Computed values

Task: estimate the r2SCAN result for Na4BeP2 (No. 166).
Answer: formation enthalpy -0.51 eV per atom

Task: estimate the r²SCAN+rVV10 result for Cs2Sn2Se2S3 (C2/c).
Answer: formation enthalpy -0.92 eV per atom

Q: What does r²SCAN+U give for Rb2NiPdF6 (No. 225)?
A: The formation enthalpy is -2.40 eV per atom.

Q: What does PBE give for NaSnAs (No. 186)?
A: The formation enthalpy is -0.33 eV per atom.

Task: estimate the r²SCAN+U result for BaFeBO4 (P31c).
Answer: formation enthalpy -2.53 eV per atom

Q: What does r²SCAN+rVV10 give for CsNbOBr4 (C2)?
A: The formation enthalpy is -1.73 eV per atom.

Q: What does PBE give for TaNiSi (No. 62)?
A: The formation enthalpy is -0.69 eV per atom.

Q: What does r2SCAN give for La4Mn3O12 (No. 148)?
A: The formation enthalpy is -2.92 eV per atom.